Simulation summary

| formula | case | theory | remark | Hf 4f7/2 core-electron binding energy (CEBE) from the adsorbate-free substrate's vacuum level on a scale anchored to one measured line [eV] |
|---|---|---|---|---|
| HfO2(-111) (monoclinic, clean surface) | surface Hf atom (bonded to 6 O, and to F of the adsorbate; 1.0 Å below the adsorbate-free surface's top heavy atom; one of 2 alike) beside the adsorbed product of the step MoF6 → MoF5* + F*, at a coverage of 0.76/nm² | PBEsol ΔSCF on r2SCAN+rVV10 geometries | its lab check passed, but had no case like this; its calibration, in a metal, may not carry over; the product may have lower forms; less sure for a transition metal in a compound | 21.67 |